First-principles data

At the r²SCAN+rVV10 level, Br2 F4 Re1 Tl2 (space group C2/m, monoclinic) shows a hole mass (along b) of 12 m_e. According to r²SCAN, C15H11NS (space group Cmc21) has a r2SCAN gap without the coupling of 2.54 eV. According to r²SCAN, HfTi4N6 (space group Cmcm) has a plasma frequency of 3.14 eV, a rms Fermi velocity of 3.33 ×10⁵ m/s, a resistivity times mean free path of 18.3 ×10⁻¹⁶ Ω m², a lowest plasma frequency of 1.61 eV, a highest plasma frequency of 4.22 eV and a resistivity times mean free path along best axis of 11.4 ×10⁻¹⁶ Ω m². At the r²SCAN+rVV10 level, Gd1 Li1 Te2 (space group R-3m, rhombohedral) shows a largest spin moment within a sphere of 7.03 μB. According to r²SCAN+U, F8 Fe2 Hf1 (space group I-42m, tetragonal) has a largest spin moment within a sphere of 3.46 μB, a mean spin splitting in the top 1 eV of filled states of 0.001 eV, a mean spin splitting in the bottom 1 eV of empty states of 0.036 eV and a best other order less best altermagnet of -0.1 meV per magnetic atom. At the r²SCAN level, F11 Hf2 La1 (space group Ibam, orthorhombic) shows a nearest neighbours (Hf–F) of 2.02 Å and a nearest neighbours (La–F) of 2.42 Å. According to r²SCAN, LaAg2PuO2Se2 (space group P4mm) has an electrons per atom (filled shells, Ag 4d) of 9.8, a band centre from the valence band top (filled shells, Ag 4d) of -4.72 eV, an electrons per atom (filled shells, La 5d) of 1.3, a band centre from the valence band top (filled shells, La 5d) of -4.37 eV, an electrons per atom (filled shells, La 4f) of 0.2 and a band centre from the valence band top (filled shells, La 4f) of -3.41 eV. According to r²SCAN, O1 Ti3 (space group P312, trigonal) has a states at the Fermi level per eV per atom of its element (Ti 3d) of 0.64 and a states at the Fermi level per eV per atom of its element (O 2p) of 0.018.